Computed values

Holes in Sm2(CN2)3 (space group C2/m) was studied in HSE06 hybrid DFT, where its S (900 K, doping 1e+18 cm⁻³) equals 766 μV/K, its S (900 K, doping 1e+19 cm⁻³) equals 568 μV/K, its S (900 K, doping 1e+20 cm⁻³) equals 371 μV/K and its S (900 K, doping 1e+21 cm⁻³) equals 180 μV/K.
Within r²SCAN + spin-orbit coupling, p-type carriers in niobium phosphide (NbP) (space group I4_1md) (remark: The undoped crystal's own electrons and holes change the coefficient by 10 μV/K or more up to 10²⁰ per cm³ at 300 K, up to 10²⁰ at 600 K and up to 10²¹ at 900 K, and the second set's often at heavier doping and lower temperature too. Those values, of which some even have their sign reversed, hang on the overlap, and on giving electrons and holes the same relaxation time. r2SCAN can close a real gap. HSE06 gives these bands no gap) is found to have a S (900 K, doping 1e+18 cm⁻³) of -13 μV/K, a S (900 K, doping 1e+19 cm⁻³) of -11 μV/K, a S (900 K, doping 1e+20 cm⁻³) of 3 μV/K and a S (900 K, doping 1e+21 cm⁻³) of 70 μV/K.
P-type carriers in calciotantite (CaTa4O11) was studied in r²SCAN + spin-orbit coupling, where its S (900 K, doping 1e+18 cm⁻³) equals 797 μV/K, its S (900 K, doping 1e+19 cm⁻³) equals 599 μV/K, its S (900 K, doping 1e+20 cm⁻³) equals 402 μV/K and its S (900 K, doping 1e+21 cm⁻³) equals 216 μV/K.
Within r²SCAN + spin-orbit coupling, CB electrons in AgCu3In4Te8 (space group P1) (remark: The undoped crystal's own electrons and holes change the coefficient by 10 μV/K or more up to 10¹⁸ per cm³ at 600 K and up to 10¹⁸ at 900 K, and the second set's often at heavier doping and lower temperature too. Those values hang on the gap, and on giving electrons and holes the same relaxation time. r2SCAN usually makes a gap too narrow. HSE06 gives these bands a gap of 0.75 eV) is found to have a S (900 K, doping 1e+18 cm⁻³) of -166 μV/K, a S (900 K, doping 1e+19 cm⁻³) of -180 μV/K and a S (900 K, doping 1e+20 cm⁻³) of -140 μV/K.
Within HSE06 + spin-orbit coupling, electrons in CuSnSeF (space group P4/nmm) is found to have a S (900 K, doping 1e+18 cm⁻³) of -641 μV/K, a S (900 K, doping 1e+19 cm⁻³) of -454 μV/K, a S (900 K, doping 1e+20 cm⁻³) of -264 μV/K and a S (900 K, doping 1e+21 cm⁻³) of -112 μV/K.
Within r²SCAN + spin-orbit coupling, CB electrons in Sc4In2O9 (space group P-3c1) is found to have a S (900 K, doping 1e+18 cm⁻³) of -602 μV/K, a S (900 K, doping 1e+19 cm⁻³) of -406 μV/K, a S (900 K, doping 1e+20 cm⁻³) of -228 μV/K and a S (900 K, doping 1e+21 cm⁻³) of -119 μV/K.
Within HSE06 + spin-orbit coupling, p-type carriers in CdSb-type zinc monoantimonide is found to have a S (900 K, doping 1e+18 cm⁻³) of 53 μV/K, a S (900 K, doping 1e+19 cm⁻³) of 294 μV/K and a S (900 K, doping 1e+20 cm⁻³) of 148 μV/K.
Within r²SCAN + spin-orbit coupling, CB electrons in ScNbCo2Bi2 (space group Pmn2_1) (remark: The undoped crystal's own electrons and holes change the coefficient by 10 μV/K or more up to 10¹⁸ per cm³ at 600 K and up to 10¹⁹ at 900 K, and the second set's often at heavier doping and lower temperature too. Those values hang on the gap, and on giving electrons and holes the same relaxation time. HSE06 gives these bands a gap of 1.01 eV) is found to have a S (900 K, doping 1e+18 cm⁻³) of -159 μV/K, a S (900 K, doping 1e+19 cm⁻³) of -507 μV/K, a S (900 K, doping 1e+20 cm⁻³) of -392 μV/K and a S (900 K, doping 1e+21 cm⁻³) of -199 μV/K.
CB electrons in Cu2HgGeTeSe3 (space group Cm) was studied in HSE06 + spin-orbit coupling, where its S (900 K, doping 1e+18 cm⁻³) equals -225 μV/K, its S (900 K, doping 1e+19 cm⁻³) equals -225 μV/K and its S (900 K, doping 1e+20 cm⁻³) equals -111 μV/K.
CB electrons in Ba2ZnB6O12 (space group P-1) was studied in r²SCAN + spin-orbit coupling, where its S (900 K, doping 1e+18 cm⁻³) equals -578 μV/K, its S (900 K, doping 1e+19 cm⁻³) equals -380 μV/K, its S (900 K, doping 1e+20 cm⁻³) equals -190 μV/K and its S (900 K, doping 1e+21 cm⁻³) equals -40 μV/K.
P-type carriers in C2H2N8O3Pb (space group C2/c) was studied in HSE06 + spin-orbit coupling, where its S (900 K, doping 1e+18 cm⁻³) equals 791 μV/K, its S (900 K, doping 1e+19 cm⁻³) equals 593 μV/K, its S (900 K, doping 1e+20 cm⁻³) equals 394 μV/K and its S (900 K, doping 1e+21 cm⁻³) equals 193 μV/K.
Within r²SCAN + spin-orbit coupling, holes in ScInSe2 (space group R3m) (remark: The undoped crystal's own electrons and holes change the coefficient by 10 μV/K or more up to 10¹⁹ per cm³ at 300 K, up to 10¹⁹ at 600 K and up to 10²⁰ at 900 K, and the second set's often at heavier doping and lower temperature too. Those values, of which some even have their sign reversed, hang on the gap, and on giving electrons and holes the same relaxation time. r2SCAN usually makes a gap too narrow. HSE06 gives these bands a gap of 0.36 eV) is found to have a S (900 K, doping 1e+18 cm⁻³) of 3 μV/K, a S (900 K, doping 1e+19 cm⁻³) of 22 μV/K and a S (900 K, doping 1e+20 cm⁻³) of 94 μV/K.